First-principles data

Within HISS, interstitial molecular N2 in amorphous In-Ga-Zn-O with In:Ga:Zn of 2:1:2 (void-adjacent site where it sits as molecular N2 in charge state 0, neither N bonded to a metal, E_F at the CBM, relative to N2 gas) (remark: a learned potential made the glass; not checked against measurements; without dispersion; one site in one model; includes a lasting rearrangement of the glass) is found to have a formation energy in charge state 0 of 1.18 eV.
SiH2I/Si-terminated NbSi2(10-12) with an F precoverage of 16.3 nm⁻² (in-plane cell area 1.53 nm²) was studied in rev-vdW-DF2 (remark: this method missed its lab check on clean surfaces; the surface itself rearranges; the layer rearranges into a higher form than its reference, and a lower one may exist; an adsorbed state may be short-lived; the layer has a lower arrangement that the search missed; may include a further rebuilding of the surface), where its ΔE_f (vs. SiH4(g), HI(g), H2(g)) equals -0.33 eV.